{"formula": "AsGa₂Sb", "sg": "#26", "case": "(010) slab, 14.6 Å thick film", "xc": "DFT-PBE", "E_surf [J/m2]": 0.4}
{"formula": "BaS", "sg": "P63/mmc", "case": "(11-20) surface, 6.6 Å film", "xc": "MACE-MPA-0 (machine-learned potential)", "E_surf [J/m2]": 0.6}
{"formula": "pseudobrookite-type MgO₅Ti₂", "case": "(001) slab, 10.1 Å thick film", "xc": "DFT-PBE", "E_surf [J/m2]": 1.1}
{"formula": "Ruddlesden-Popper Ba2PbO4", "sg": "I4/mmm", "case": "(001) surface, 13.3 Å film", "xc": "DFT-PBEsol", "E_surf [J/m2]": 0.6}
{"formula": "Au₄V", "sg": "#87", "case": "(110) slab, 13.6 Å thick film", "xc": "DFT-PBEsol", "E_surf [J/m2]": 1.4}
{"formula": "cubic BAs", "sg": "F-43m", "case": "(110) surface, 15.3 Å film", "xc": "PET-OMAD-S+D3(BJ) (machine-learned potential)", "E_surf [J/m2]": 2.1}
{"formula": "GaO₃Sc", "sg": "#62", "case": "(100) slab, 5.4 Å thick film", "xc": "DFT-PBE", "E_surf [J/m2]": 1.3}
{"formula": "CSi₃", "sg": "#156", "case": "(112̄0) slab, 8.4 Å thick film", "xc": "DFT-r2SCAN", "E_surf [J/m2]": 0.7}
{"formula": "Al₃Cu₄", "sg": "#166", "case": "(112̄0) slab, 6.7 Å thick film", "xc": "EAM (force field)", "E_surf [J/m2]": 1.4}
{"formula": "C40 TaSi2", "sg": "P6222", "case": "(0001) surface, 8.8 Å film", "xc": "DFT-PBE", "E_surf [J/m2]": 2.3}
{"formula": "Ni3Si", "sg": "Pm-3m", "case": "(111) surface, 10.0 Å film", "xc": "DFT-PBEsol", "E_surf [J/m2]": 2.3}
{"formula": "N₅Sc₄Y", "sg": "#12", "case": "(100) slab, 4.7 Å thick film", "xc": "DFT-PBE", "E_surf [J/m2]": 3.0}